CoSi2 in Fm-3m, no. 225, complex of a vanadium interstitial defect and a Co vacancy defect, in a hole beside the vacant site
functional: r2SCAN
remark: not checked against measurements
formation energy relative to that of V on Co's site: -1.35 eV
formation energy relative to the most stable V site in the extreme Co-rich limit, where a native defect has zero formation energy: 1.46 eV
formation energy relative to the most stable V site in the extreme Si-rich limit, where a native defect has zero formation energy: 0.53 eV
formation energy above that of the most favorable V site, for chemical potentials at the middle of their allowed range: 0.99 eV